amorphous InGaZnO4 (cooled at 270 K/ps), Ga atom (bonded to 4 O; 3.62 Å from the defect) at an O vacancy (charge +2; the missing O was bonded to 3 In; nearest metals In at 2.3 Å, In at 2.5 Å, In at 2.7 Å, In at 3.2 Å and Ga at 3.5 Å)
functional: LAK on r²SCAN geometries
remark: such values missed their lab check; a learned potential made the glass
quadrupole coupling C_Q of ⁷¹Ga: 13.0 MHz

Ga-Zn-O in the amorphous phase (Ga:Zn at. ratio 1:2), Ga atom (bonded to 4 O; 3.03 Å from the defect) at an O vacancy (charge +2; the missing O was bonded to 4 Zn; nearest metals Zn at 2.1 Å, Zn at 2.4 Å, Zn at 2.5 Å, Zn at 2.9 Å and Ga at 3.0 Å)
functional: HSE06 on r²SCAN geometries
remark: such values missed their lab check; a learned potential made the glass; includes a lasting rearrangement of the glass
quadrupole coupling C_Q of ⁷¹Ga: 8.1 MHz

Ga<sub>2</sub>O<sub>3</sub> (amorphous), Ga atom (bonded to 6 O; 3.99 Å from the defect) at an O vacancy (charge 0; the missing O was bonded to 3 Ga; nearest metals Ga at 1.2 Å, Ga at 1.9 Å, Ga at 2.5 Å, Ga at 3.3 Å and Ga at 3.4 Å)
functional: HSE06 on r²SCAN geometries
remark: such values missed their lab check; a learned potential made the glass; includes a lasting rearrangement of the glass
quadrupole coupling C_Q of ⁷¹Ga: -19.1 MHz

In-Ga-O in the amorphous phase (In:Ga at. ratio 1:2), Ga atom (bonded to 4 O; 3.70 Å from the defect) at an O vacancy holding one H (charge +1; as H on metal; the missing O was bonded to 1 In and 2 Ga; nearest metals Ga at 1.9 Å, Ga at 2.0 Å, In at 2.3 Å, In at 3.3 Å and Ga at 3.5 Å)
functional: LAK on r²SCAN geometries
remark: such values missed their lab check; a learned potential made the glass
quadrupole coupling C_Q of ⁷¹Ga: -14.0 MHz

amorphous InGaZnO_x (In/Ga/Zn molar ratio 2/1/2), Ga atom (bonded to 4 O; 3.61 Å from the defect) at an O vacancy (charge 0; the missing O was bonded to 1 In, 1 Ga and 2 Zn; nearest metals Zn at 1.6 Å, Ga at 1.8 Å, Zn at 1.8 Å, In at 2.9 Å and Zn at 3.4 Å)
functional: HSE06 on r²SCAN geometries
remark: such values missed their lab check; a learned potential made the glass
quadrupole coupling C_Q of ⁷¹Ga: -21.5 MHz

In-Ga-O in the amorphous phase (In:Ga at. ratio 1:5), Ga atom (bonded to 4 O; to 5 O without the defect; 2.69 Å from the defect) at interstitial H (charge -1; as a hydroxyl; nearest metals Ga at 2.4 Å, Ga at 2.7 Å, In at 2.7 Å, Ga at 2.9 Å and Ga at 3.6 Å)
functional: LAK on r²SCAN geometries
remark: such values missed their lab check; a learned potential made the glass; metals trap two of the electrons, and in HSE06 such forms are almost never as stable as charge +1; includes a lasting rearrangement of the glass
quadrupole coupling C_Q of ⁷¹Ga: -23.4 MHz

amorphous InGaZnO_x (In/Ga/Zn molar ratio 1/2/1), Ga atom (bonded to 4 O; 3.46 Å from the defect) at interstitial H (charge -1; as H on metal; nearest metals Zn at 1.7 Å, Ga at 1.9 Å, Zn at 2.6 Å, Ga at 2.9 Å and In at 3.0 Å)
functional: LAK on r²SCAN geometries
remark: such values missed their lab check; a learned potential made the glass; usually not the lowest form at this charge; includes a lasting rearrangement of the glass; the sign means little, as η is near 1
quadrupole coupling C_Q of ⁷¹Ga: -14.2 MHz

In-Ga-O in the amorphous phase (In:Ga at. ratio 1:1), Ga atom (bonded to 5 O at 1.88 to 2.03 Å), defect-free, quenched sample 1
functional: LAK on r²SCAN geometries
remark: such values missed their lab check; a learned potential made the glass
quadrupole coupling C_Q of ⁷¹Ga: -9.7 MHz

amorphous In-Ga-Zn oxide (In:Ga:Zn = 1:3:2), Ga atom (bonded to 4 O at 1.83 to 1.90 Å) (the higher in coupling of 2 such), defect-free, quenched sample 1
functional: r²SCAN with semicore states
remark: such values missed their lab check; a learned potential made the glass
quadrupole coupling C_Q of ⁷¹Ga: 15.7 MHz

amorphous InGaZnO_x (In/Ga/Zn molar ratio 3/1/2), Ga atom (bonded to 4 O; 3.87 Å from the defect) at interstitial H (charge +1; as a hydroxyl; nearest metals Zn at 2.3 Å, Zn at 2.3 Å, In at 2.6 Å, In at 2.9 Å and In at 3.0 Å)
functional: LAK on r²SCAN geometries
remark: such values missed their lab check; a learned potential made the glass
quadrupole coupling C_Q of ⁷¹Ga: -15.8 MHz

amorphous InGaZnO_x (In/Ga/Zn molar ratio 2/1/1), Ga atom (bonded to 4 O; 2.35 Å from the defect) at interstitial H (charge +1; as a hydroxyl; nearest metals Ga at 2.3 Å, In at 2.4 Å, Ga at 2.5 Å, Ga at 2.8 Å and In at 3.0 Å)
functional: HSE06 on r²SCAN geometries
remark: such values missed their lab check; a learned potential made the glass
quadrupole coupling C_Q of ⁷¹Ga: -15.7 MHz